DFT results

## bare W(110) surface, one impact of a neutral 25 eV F atom, incident along the normal, on a line that passes 0.87 Å from W at the top and 0.84 Å from W 2.1 Å below the top, slab at 0 K, depths below the host's highest atom, negative above it
r2SCAN molecular dynamics results
remark: one trajectory, not a mean
total kinetic energy of the slab atoms after 97.2 fs: 2.24 eV
total kinetic energy of the slab atoms after 139.2 fs: 2.76 eV

## InGaZnO4 (amorphous), O atom (bonded to 2 In and 1 Ga; 2.85 Å from the defect) at interstitial H (charge -1; as H on metal; nearest metals In at 1.9 Å, In at 2.2 Å, Ga at 2.6 Å, Ga at 2.6 Å and Zn at 2.8 Å)
HSE06 on r2SCAN geometries results
remark: such values missed their lab check; a learned potential made the glass; usually not the lowest form at this charge
C_Q(¹⁷O): 5.18 MHz

## (010)-oriented monoclinic HfO2 between (110)-oriented molybdenum electrodes with an additional 5.6 oxygen atoms per square nanometre, Mo atom (bonded to 10 Mo at 2.58 to 3.21 Å and 2 Hf at 3.18 to 3.65 Å; 2.0 Å from the defect's centre; in the electrode's outer plane) at an O vacancy (1.9 Å into the monoclinic HfO2(010) from the electrode's outer plane) in a stack
r2SCAN ΔSCF results
remark: atoms' shifts narrowly missed their lab check; one small model of the interface
defect-induced shift in the Mo 3d binding energy of the same atom: -0.31 eV

## dimolybdenum nitride in I41/amd, silver diffusing interstitially
r2SCAN results
remark: not checked against measurements; the host's order may not be its lowest; the perfect host can distort, which makes this less sure; a lower, rearranged form of the interstitial may be missing
activation energy for migration in three dimensions: 2.22 eV
formation energy of the highest transition state for Ag migration, referenced to bulk Ag: 7.84 eV

## Co at the Σ11 (113)[1-10] symmetric tilt grain boundary in fcc Cu, substituting for Cu, 4.72 solute atoms per nm²
LDA results
remark: the solute's site lies off the boundary plane
magnetic moment of the Co impurity: 1.10 μ_B

## wurtzite Ga0.75Sc0.25N with Al on 16.7% of the cation sites, stress-free, one quasi-random Ga28Sc12Al8N48 cell
PBEsol results
remark: not checked against measurements
clamped static relative permittivity perpendicular to the c axis: 10.67
static dielectric constant parallel to c at constant strain, ε_∥^S: 13.12

## extra Ge atom in fluorosilicate glass (SiOF) with 7% F, Fermi level at mid-gap
PBEsol on r2SCAN geometries results
remark: not checked against measurements; the glass is a bond-switching model; no lower charge was tried
ground-state charge state: 0.00 e

## tungsten silicide, [1-11]-oriented step edge on the (110) face, C11b structure, unreconstructed, one layer high, from the vicinal (2 1 -1) surface with terraces 5.9 Å wide, second lowest-energy edge termination in PBEsol at midway chemical potentials, whose least coordinated atom is Si with 5 neighbours, with 1 more Si atom per period than the crystal and its terraces would have
LDA on rescaled PBEsol geometries results
remark: such dipoles came out smaller than the few measured ones
dipole moment per step-edge period μ_step (positive for a work function decrease): -0.502 D

## a free-standing (-101) film of 8 cation layers cut from monoclinic (P21/c) HfO2, with 1 × (3 O replaced by 2 N) on each face per 35 Å² cell
r2SCAN+rVV10 results
remark: not checked against measurements
in-plane surface stress τ in the direction of the 5.18 Å cell vector (positive in tension): -0.45 N/m
surface stress in the in-plane direction orthogonal to the 5.18 Å edge of the surface cell (positive values tensile): 0.27 N/m
magnitude of the surface stress f_xy (x along the 5.18 Å cell edge): 0.00 N/m

## hydrolytic scission of the Si–N linkage of Si(OSiH3)3-NHSiH3, a molecular model of silicon oxynitride, facilitated by H3PO4 in aqueous medium, 3 further explicit waters, etchant at 1 mol/L, associative path
LC-ωPBE-D3(BJ)/SMD//B3LYP-D4 results
remark: this method missed its lab check
reactant-complex free energy at 25 °C, referenced to the free reactants: 24.8 kJ mol⁻¹
free energy of the Si–O bond-forming transition state TS1 relative to the isolated reactants at 25 °C: 58.9 kJ mol⁻¹
ΔG for forming the first intermediate, an adduct, from the separate reactants at 25 °C: 39.6 kJ mol⁻¹
free energy of the hydrogen-transfer transition state TS2 with respect to the isolated reactants at 25 °C: 41.9 kJ mol⁻¹
ΔG of the second intermediate vs. separated reactants (adduct, 25 °C): 15.9 kJ mol⁻¹
free energy of the third transition state (Si-N bond breaking) with respect to the isolated reactants at 25 °C: 29.6 kJ mol⁻¹

## amorphous WO3 with 4.1 OH per nm² (a model of tungsten's native oxide), carrying the product of O-H* + MoO2Cl2 → O-MoO2Cl* + HCl, reaction MoO2Cl* + H2 → MoHO2* + HCl, 1.46 nm² cell
r2SCAN+rVV10 results
remark: not checked against measurements; one patch of a glass that a learned potential made; the precursor's own reaction is doubtful
reaction energy to the adsorbed products, relative to the separated reactants: 1.06 eV
ΔE_r for non-interacting reactants going to non-interacting products: 1.40 eV
overall reaction energy, separated reactants to separated products (annealed surface): 1.20 eV
ΔE_des (gaseous product): 0.34 eV

## thermal ALD of Mo3Si on Si-terminated Mo3Si(110) using MoF5, SiH4 and H2 in sequence, doses: 10 Pa for 2 s then 100 Pa for 10 s then 100 Pa for 10 s, with 5 s purges
a mean-field microkinetic model on RPBE//rev-vdW-DF2 (worse than guessing on published processes) results
remark: this model missed its lab check; growth from the precursor alone may be false; some by-products' volatility is assumed; saturation is unsure, as dense layers rebuild the surface; self-limited growth, off the film's composition
net growth per cycle (GPC) of Mo at 100 °C: 0.23 atoms/nm²
net growth per cycle (GPC) of Si at 100 °C: 0.46 atoms/nm²

## AlHI adsorbed on Al/Co-terminated CoAl(110)
optB88-vdW//rev-vdW-DF2 results
remark: the same calculation in rev-vdW-DF2 missed its lab check; some starts fell apart, so it may be short-lived
formation energy relative to Al(s) and HI(g): -3.21 eV

## SnCl4 precursor or reactant on an unpassivated α-Al2O3(0001) surface, coverage 0.73 per nm², reacted: split into SnCl3 (on Al and O) and Cl (on Al), 1 Sn-Cl bond opened
r2SCAN+rVV10 results
remark: not checked against measurements; other products may be lower
ΔE_ads, reactive, from the gas phase (exothermic < 0): -4.16 eV

## Si2N2O in Cmc21, Al on Si's site next to a vacancy of N, charge +1, spin 1/2, about C1 symmetry, nucleus: Si with 1 O at 1.59 Å and 2 N at 1.69 to 1.70 Å, with the most spin
PBEsol on HSE06 geometries results
remark: this charge is never the stable one; not fully relaxed
spin density integrated over the atom's Voronoi cell: 0.322 electrons

## gas-phase protolysis IrCp(CO)2 + HCOOH → Ir(HCOO)(CO)2 + CpH
ωB97M-V//ωB97X-D3(BJ) results
remark: this method missed its lab check on activation energies; part of the path wasn't followed, so the barrier may be higher
enthalpy barrier at 298 K with respect to the free reactants on the singlet potential energy surface: 98.2 kJ mol⁻¹

## α-cristobalite SiO2(101) surface with 4.9 single silanol groups per nm², C atom (in C2H2; bonded to H and C, and to Si of the surface) of reacted C2H2 (turned into C2H3O (with OH from the slab, on Si)), coverage 0.61 per nm²
r2SCAN ΔSCF on r2SCAN+rVV10 geometries results
remark: its lab check passed, but had no case like this; other products may be lower
E_B(C 1s) (adsorbate-free surface E_vac = 0, calibrated to one experimental line): 289.55 eV

## a-HfO2 on monolayer WSe2, mean line of the regular O atoms inside the amorphous HfO2 in a stack
r2SCAN ΔSCF on HSE06+D3(BJ) geometries results
remark: one small model of the interface
core-level O 1s binding energy (from the valence band maximum of monolayer WSe2, calibrated to one measured line): 529.91 eV

## an extra Bi atom in amorphous Al2O3, charge +1, Fermi level at mid-gap, mean over cells' lowest sites
r2SCAN+rVV10 on r2SCAN geometries results
remark: not checked against measurements; a learned potential made the glass
dissolution energy relative to bulk Bi: 2.60 eV
solution energy (atomic Bi reference): 0.06 eV

## amorphous In-Ga-Zn-O (In:Ga:Zn = 2:2:1), Zn atom (bonded to 4 O at 1.87 to 2.35 Å), defect-free, quenched sample 2
LAK on r2SCAN geometries results
remark: such values missed their lab check; a learned potential made the glass; the sign means little, as η is near 1
⁶⁷Zn NMR quadrupolar coupling parameter C_Q: 34.1 MHz

## gaseous CrCl4
ωB97M-V//PBE0-D3(BJ) results
multiplicity (2S + 1) of the ground state: 3

## wurtzite AlN:O with 6.25% anion-site substitution and 2.08% of cation sites vacant for charge compensation, (0001) film at -2% biaxial strain, Al47N45O3 cell
r2SCAN+rVV10 results
remark: not checked against measurements
clamped static relative permittivity perpendicular to the c axis: 7.29
static dielectric constant parallel to c at constant strain, ε_∥^S: 8.78

## Langmuir–Hinshelwood step IrCl3* + Si(CH3)3* → IrCl2* + SiCl(CH3)3* on Ir(111)
harmonic transition-state theory on r2SCAN+rVV10//rev-vdW-DF2 results
remark: the same calculation in rev-vdW-DF2 missed its lab check on barriers; a bond is so stretched that an adsorbate may be little more than its pieces
common logarithm of the rate constant of the back reaction in s⁻¹ per site, at 300 °C and unit coverages: 1.9

## O2(ads) → 2 O(ads) on Ru(0001) covered with 5.9 C2H5 nm⁻², 1.02 nm² cell
harmonic transition-state theory on RPBE//rev-vdW-DF2 results
remark: no saddle was found on the path
common logarithm of the rate constant of the back reaction in s⁻¹ per site, at 300 °C and unit coverages: -20.9